Simulation summary

| Crystal | Symmetry | Case | Method | Result |
|---|---|---|---|---|
| KNaAg2C4N4 | P2/m | under 6 GPa | DFT-PBEsol | longest Ag bond length in the first coordination shell 2.006 Å; change in cell volume -27.45 % |
| AgGa3As2Te2 | P-4m2 | - | DFT-PBEsol | Hill shear modulus 23.60 GPa; aggregate Young's modulus Y (VRH) 62.27 GPa; single-crystal elastic constant C11 90.92 GPa; single-crystal elastic constant C12 33.25 GPa; single-crystal elastic constant C13 45.61 GPa; single-crystal elastic constant C33 85.52 GPa |